First-principles data

When W3MoCrN5 [P3m1] is calculated with DFT-PBEsol, the volume per atom is 9.7 Å³ per atom.
When TiSn<sub>3</sub>S<sub>2</sub>Se<sub>6</sub> [P3m1] (at a pressure of 4.5 GPa) is calculated with PBE+D3(BJ), the volume per atom is 21.6 Å³ per atom.
We ran PBE+D3(BJ) on tantalum platinum sulfide (TaPtS<sub>4</sub>) [C2/m] and found that its formation enthalpy is -0.67 eV per atom.
When GaSc6InN8 [C2/m] is calculated with DFT-PBEsol, the mass per unit volume is 5.248 g/cm³, the mean distance to the closest neighbouring atom is 2.187 Å, the a-axis lattice constant is 10.02 Å, the b is 4.479 Å, the unit-cell parameter c is 8.922 Å and the ∠(a, c) of the conventional cell is 116.4 deg.
We ran Tersoff (force field) on Ge<sub>7</sub>Si<sub>5</sub> [Cm] (shear strain of +3% between the [001] and [010] directions) and found that its strain energy per atom is 3.295 meV/atom and its shear component of the stress tensor is 1.634 GPa.
We ran DFT-PBE on hafnium nickel silicide (HfNi<sub>2</sub>Si<sub>2</sub>) [I4/mmm] (under biaxial strain of +0.8% in the (001) plane) and found that its calculated band gap is 0.00 eV.
We ran DFT-PBE on gallium manganese silicide (Ga<sub>2</sub>MnSi) [Fm-3m] (remark: not the ground state) and found that its near-Fermi-level density of states (DOS, window half-width ≈ 0.2 eV) is 0.764 states/eV per atom, its Fermi velocity averaged over the Fermi surface is 4.746 10⁵ m/s, its DOS spin polarization near E<sub>F</sub> is -50.74 % and its largest on-site spin moment is 3.399 μB.
We ran DFT-PBEsol on Nb<sub>4</sub>AlSiC<sub>2</sub> [Pm] (at a pressure of 20 GPa) and found that its volume per atom is 12.7 Å³ per atom.